{"formula": "SiH2CH3 adsorbed on Ni/Si-terminated NiSi(111) precovered with 1.9 (EtCp) per nm²", "case": "1.54 nm² cell", "xc": "optB88-vdW//rev-vdW-DF2", "remark": "the same calculation in rev-vdW-DF2 missed its lab check on clean surfaces", "reaction energy to form it from the gases CH4, SiH4 and H2 [eV]": -0.79}
{"formula": "interstitial-type O defect near the boundary of non-crystalline HfO2 on non-crystalline Al2O3", "case": "1.9 Å into the amorphous Al2O3 from interface 1, bonded to 1 Al + 2 Hf at charge +2, bonded to 2 Al + 1 Hf at charge -2, Fermi level at the VBM of amorphous HfO2, against O2 molecules", "xc": "HISS", "remark": "one site in one model; the defect moves or rebonds away from this site; not converged with the cell's size; its depth differs with its charge; not checked against measurements", "E_f (q = +2) [eV]": -2.13, "E_f (q = -2) [eV]": 6.35}
{"formula": "amorphous indium zinc oxide (2:1 In:Zn) with one O replaced by Cl", "case": "site: O, original bonds: In 2.05/2.10/2.20/2.34 Å, Fermi level: CBM, reference states: ½Cl2 and ½O2", "xc": "HSE06 (relaxed in HSE06)", "remark": "a learned potential made the glass; not checked against measurements; one site in one model", "E_f (q = +1) [eV]": 0.89}
{"formula": "Rh(CO)2 adsorbed on Al/Rh-terminated RhAl(110) precovered with 11.9 Al per nm²", "case": "1.01 nm² cell", "xc": "optB88-vdW//rev-vdW-DF2", "remark": "the same calculation in rev-vdW-DF2 missed its lab check on clean surfaces", "formation energy taking Rh(s), CH4(g), H2O(g) and H2(g) as the reference states [eV]": 1.73, "weakening of adsorption relative to the clean surface (positive if weaker) [eV]": -0.33}
{"formula": "adsorbed C2 on Rh(100)", "xc": "r²SCAN+rVV10//rev-vdW-DF2", "remark": "the same calculation in rev-vdW-DF2 missed its lab check", "formation energy referenced to gas-phase CH4 and H2 [eV]": 3.27}
{"formula": "Ga on As's site near the interface of Al2O3 on cation-terminated In0.5Ga0.5As(001)", "case": "2.6 Å into the In0.5Ga0.5As from interface 1, the upper cation-terminated (001) face of In0.5Ga0.5As against Al2O3, at a site bonded to 2 Ga + 2 In, Fermi level at the VBM of In0.5Ga0.5As, against α-Ga and grey As", "xc": "HSE06", "remark": "one site in one model; includes a wider rearrangement of the stack; not converged with the cell's size; a hybrid's energy for a metal is a doubtful reference; not checked against measurements", "E_f (q = 0) [eV]": 1.20}
{"formula": "Si-terminated TaSi2(10-12) with 5.9 O per nm² preadsorbed plus a further adsorbed O atom", "case": "1.53 nm² surface supercell", "xc": "r²SCAN+rVV10//rev-vdW-DF2", "remark": "the same calculation in rev-vdW-DF2 missed its lab check on clean surfaces; the surface itself rearranges", "formation energy referenced to gas-phase H2O and H2 [eV]": -1.98, "weakening of adsorption relative to the clean surface (positive if weaker) [eV]": -0.48}
{"formula": "CH3C(C)O adsorbed on Si-terminated MnP-structured RhSi(011) (b < a < c) precovered with 15.2 Si nm⁻²", "case": "1.58 nm² surface supercell", "xc": "r²SCAN+rVV10//rev-vdW-DF2", "remark": "the same calculation in rev-vdW-DF2 missed its lab check on clean surfaces; the surface itself rearranges", "reaction energy to form it from the gases CH4, H2O and H2 [eV]": 3.19, "weakening of adsorption relative to the clean surface (positive if weaker) [eV]": -0.24}
{"formula": "interstitial hydrogen near the interfaces of a Hf0.5Zr0.5O2/SiO2 bilayer dielectric on Si(001)", "case": "0.7 Å into the amorphous SiO2 from interface 2, the first interface of SiO2 with Hf0.5Zr0.5O2, bonded to 1 O at charge +1, bonded to 1 Hf at charge -1, Fermi level at the VBM of Si, against H2 molecules", "xc": "r2SCAN", "remark": "one site in one model; the H stays a proton, with its electrons on the stack's own atoms; not checked against measurements", "E_f (q = 0) [eV]": 2.09}
{"formula": "Ti(CH3C(CH3)O) adsorbed on Si/Ti-terminated C54-TiSi2(131) (axes a < b < c)", "xc": "RPBE//rev-vdW-DF2", "remark": "the same calculation in rev-vdW-DF2 missed its lab check", "formation energy taking Ti(s), CH4(g), H2O(g) and H2(g) as the reference states [eV]": 1.53}
{"formula": "interstitial O near the interface of amorphous SiO2 on monolayer MoS2", "case": "0.2 Å into the monolayer MoS2 from interface 1, bonded to 1 S at charge 0, bonded to 1 S at charge -2, Fermi level at the VBM of monolayer MoS2, against O2 molecules", "xc": "HISS", "remark": "one site in one model; not checked against measurements", "E_f (q = 0) [eV]": -0.56}
{"formula": "interstitial H near the polar-face SiO2/4H-SiC interfaces, model 3", "case": "5.0 Å into the amorphous SiO2 from interface 1, the Si face, (0001), of 4H-SiC against SiO2, bonded to 1 O at charge +1, bonded to 1 Si at charge -1, Fermi level at the VBM of 4H-SiC, against H2 molecules", "xc": "r2SCAN", "remark": "one site in one model; not checked against measurements", "E_f (q = +1) [eV]": 0.12, "E_f (q = 0) [eV]": 2.26, "E_f (q = -1) [eV]": 3.27}
{"formula": "RuO adsorbed on Al/Ru-terminated RuAl(110)", "xc": "r²SCAN+rVV10//rev-vdW-DF2", "remark": "the same calculation in rev-vdW-DF2 missed its lab check; some starts fell apart, so it may be short-lived; the slab's lower magnetic state isn't used", "formation energy relative to Ru(s), H2O(g) and H2(g) [eV]": 1.44}
{"formula": "H adatom on the Ru(10-15) surface with an initial H areal density of 8.9 nm⁻²", "case": "1.69 nm² surface supercell", "xc": "RPBE//rev-vdW-DF2", "remark": "the same calculation in rev-vdW-DF2 missed its lab check on clean surfaces", "ΔEf (vs. H2(g)) [eV]": -0.32}
{"formula": "interstitial hydrogen near the interface between Al2O3 and Ge(001)", "case": "0.0 Å into the amorphous Al2O3 from interface 2, the lower (001) face of Ge against Al2O3, bonded to 1 O at charge +1, bonded to 1 Ge at charge -1, Fermi level at the VBM of Ge, against H2 molecules", "xc": "HSE06", "remark": "one site in one model; not checked against measurements", "E_f (q = +1) [eV]": -0.71}
{"formula": "interstitial hydrogen near the interface between SiO2 and Si(001)", "case": "depth 0.6 Å in amorphous SiO2 measured from interface 1, 2 Si bonds in the +1 charge state, 1 Si bonds in the -1 charge state, EF at VBM(Si), chemical potential from isolated H2", "xc": "r2SCAN", "remark": "one site in one model; not checked against measurements", "E_f (q = -1) [eV]": 1.81}